Cd1 F4 Ni1 [I4/mcm, #140] | PBE+U | enthalpy of formation: -2.33 eV/atom
C15b MgCu4Sn | r2SCAN (remark: doubtful: it includes the strain energy of another functional's geometry) | enthalpy of formation: -0.11 eV/atom
Mo2 N3 Zr1 [Immm, #71] | PBEsol | enthalpy of formation: -0.85 eV/atom
HZO (HfZrO4) [P-4m2, #115] | r2SCAN | enthalpy of formation: -3.83 eV/atom
BaGaSnH [P3m1] | MACE-MPA-0 (machine-learned potential) | enthalpy of formation: -0.54 eV/atom
Hg2 Mg1 O3 [Cmc2_1, #36] | PBEsol | enthalpy of formation: -1.06 eV/atom
Ag9 Au1 In1 Sn1 [Pm, #6] | PBEsol | enthalpy of formation: -0.04 eV/atom
Li2 O6 Sn1 W1 [R3, #146] | PBE | enthalpy of formation: -1.99 eV/atom
Ge1 Sb3 Sc1 Te7 [P3m1, #156] | LDA | enthalpy of formation: -0.35 eV/atom
Ca6 Hf1 O8 [Fm-3m, #225] | SevenNet-0 (machine-learned potential) | enthalpy of formation: -3.12 eV/atom
Sn5C4Ge [R3m] | r2SCAN (remark: doubtful: it includes the strain energy of another functional's geometry) | enthalpy of formation: 0.73 eV/atom
In1 N2 Sc1 [P4/mmm, #123] | LDA (remark: doubtful: it includes the strain energy of another functional's geometry) | enthalpy of formation: -1.11 eV/atom
Ga2 Li1 Pt1 [Fm-3m, #225] | LDA | enthalpy of formation: -0.67 eV/atom
AlB3N4 [Pmm2] | rev-vdW-DF2 | enthalpy of formation: -1.11 eV/atom
cubic K3ScF6 [Fm-3m] | PBEsol | enthalpy of formation: -3.26 eV/atom
YGaN2 [R-3m] | PBEsol | enthalpy of formation: -0.94 eV/atom